When O-deficient, N-doped monoclinic Hf0.5Zr0.5O2 (P21/c), 3.12% of anion sites holding N and 1.56% of O sites empty for charge neutrality (ε_xx = ε_yy = 0% referred to the polar phase's (111) plane, this phase's own lowest-energy orientation, one SQS realization, Hf16Zr16O61N2) is calculated with DFT (PBEsol) (remark: not checked against measurements; the monoclinic phase is strongly distorted), the ΔE relative to the polar Pca2_1 film is 31.8 meV per formula unit.
When the tetragonal P42/nmc phase of ZrO2 with 1.56% of the O sublattice left vacant without charge compensation (Zr32O63 cell, energetically most favorable orientation of this phase when held to the polar phase's (001) plane at 0% equibiaxial strain) is calculated with DFT-LDA (remark: the same calculation in r2SCAN+rVV10 missed its lab check), the ΔE relative to the polar Pca2_1 film is 21.4 meV per formula unit.
When yttrium-doped ZrO2, antipolar orthorhombic phase (Pbca), 12.5% of cation sites doped, 3.12% of oxygen sites vacant as compensation (ε_xx = ε_yy = +2% referred to the polar phase's (111) plane, this phase's own lowest-energy orientation, one SQS realization, Zr28Y4O62) is calculated with HSE06 on r2SCAN+rVV10 geometries (remark: not checked against measurements; the polar phase is strongly distorted; a more distorted form of the stress-free polar phase is lower), the ΔE relative to the polar Pca2_1 film is -21.0 meV per formula unit.
When polar o-Hf0.5Zr0.5O2 with 3.12% of the cations replaced by Ba and 1.56% of the O sites left vacant as compensation (ε_xx = ε_yy = +2% referred to the polar phase's (001) plane, this phase's own lowest-energy orientation, one SQS realization, Zr16Hf15BaO63) is calculated with r2SCAN+rVV10 (remark: not checked against measurements), the ΔE relative to the polar Pca2_1 film is -16.1 meV per formula unit.
We ran DFT-LDA on antipolar orthorhombic (Pbca) HfO2 with Gd on 6.25% of the cation sites and compensating vacancies on 1.56% of the O sites (clamped to the polar phase's (001) plane at -3% biaxial strain, in its own lowest orientation, one quasi-random Hf30Gd2O63 cell) (remark: not checked against measurements) and found that its ΔE relative to the polar Pca2_1 film is -80.9 meV per formula unit.
We ran r2SCAN+rVV10 on t-ZrO2:Ga (P42/nmc) with 12.5% Ga on the cation sublattice and 3.12% charge-compensating V_O on the O sublattice (ε_xx = ε_yy = 0% referred to the polar phase's (111) plane, this phase's own lowest-energy orientation, one SQS realization, Zr28Ga4O62) (remark: this method missed its lab check; the polar phase is strongly distorted; the tetragonal cell is distorted, and is tetragonal only on average) and found that its ΔE relative to the polar Pca2_1 film is -32.6 meV per formula unit.
When the P21/c monoclinic phase of ZrO2 with La dopants on 6.25% of cation sites and Nb co-dopants on 6.25% (ε_xx = ε_yy = -2% referred to the polar phase's (001) plane, this phase's own lowest-energy orientation, one SQS realization, Zr28La2Nb2O64) is calculated with r2SCAN+rVV10 (remark: not checked against measurements), the ΔE relative to the polar Pca2_1 film is -5.1 meV per formula unit.
When t-Hf0.5Zr0.5O2:Er (P42/nmc) with 6.25% Er on the cation sublattice and 1.56% charge-compensating V_O on the O sublattice (ε_xx = ε_yy = 0% referred to the polar phase's (111) plane, this phase's own lowest-energy orientation, one SQS realization, Hf15Zr15Er2O63) is calculated with HSE06 on r2SCAN+rVV10 geometries (remark: the same calculation in r2SCAN+rVV10 missed its lab check), the ΔE relative to the polar Pca2_1 film is 24.9 meV per formula unit.